Simulation summary

omega-phase Ti (0001) surface, 9.3 Å thick film
functional: DFT-PBEsol
mean distance to the nearest neighbour: 2.615 Å
distance between the film's outermost nuclei: 8.084 Å
shortest distance between two atoms: 2.607 Å

tetragonal Pd2BC2 (1 1 0) surface (space group #139), 8.2 Å thick film
functional: DFT-PBE
mean distance to the nearest neighbour: 1.714 Å
distance between the film's outermost nuclei: 6.230 Å
shortest distance between two atoms: 1.470 Å

ilmenite LiNbO3 (0001) surface, 4.7 Å thick film
functional: DFT-PBEsol
mean distance to the nearest neighbour: 1.898 Å
distance between the film's outermost nuclei: 3.103 Å
shortest distance between two atoms: 1.891 Å

CuPt-type InAlP2 (11-20) surface, 4.0 Å thick film
functional: DFT-PBEsol
mean distance to the nearest neighbour: 2.353 Å
distance between the film's outermost nuclei: 2.634 Å
shortest distance between two atoms: 2.300 Å

HfTi2N3 (space group Immm), (010) surface, 8.7 Å film
functional: DFT-PBE
mean distance to the nearest neighbour: 2.101 Å
distance between the film's outermost nuclei: 6.629 Å
shortest distance between two atoms: 2.021 Å

FeSi-type RuSi (space group P213), (001) surface, 9.4 Å film
functional: DFT-PBEsol
mean distance to the nearest neighbour: 2.401 Å
distance between the film's outermost nuclei: 7.752 Å
shortest distance between two atoms: 2.379 Å

rhombohedral C (space group #166), sheet, 3L
functional: rev-vdW-DF2
mean distance to the nearest neighbour: 1.423 Å
height between the outermost atoms: 6.904 Å
mean spacing of the layers: 3.452 Å

tetragonal NbPO5 (1 0 0) surface (space group #129), 9.7 Å thick film
functional: DFT-PBEsol
mean distance to the nearest neighbour: 1.606 Å
distance between the film's outermost nuclei: 9.090 Å
shortest distance between two atoms: 1.466 Å

rhombohedral GeSiCSn (11-20) surface (space group #160), 5.6 Å thick film
functional: DFT-PBEsol
mean distance to the nearest neighbour: 2.049 Å
distance between the film's outermost nuclei: 4.715 Å
shortest distance between two atoms: 1.776 Å

Pt2Mo-type MoNi2 (space group Immm), (110) surface, 8.4 Å film
functional: DFT-PBEsol
mean distance to the nearest neighbour: 2.501 Å
distance between the film's outermost nuclei: 6.218 Å
shortest distance between two atoms: 2.487 Å

tetragonal IrO2 (1 1 0) surface (space group #136), 9.5 Å thick film
functional: DFT-PBEsol
mean distance to the nearest neighbour: 1.950 Å
distance between the film's outermost nuclei: 8.710 Å
shortest distance between two atoms: 1.920 Å

HfSnS2SeTe, sheet
functional: DFT-PBE
mean distance to the nearest neighbour: 2.628 Å
height between the outermost atoms: 3.389 Å
lattice constant a: 7.558 Å
lattice constant b: 7.611 Å
mean distance from Sn to its 6 nearest neighbours: 2.775 Å
mean distance from Hf to its 6 nearest neighbours: 2.684 Å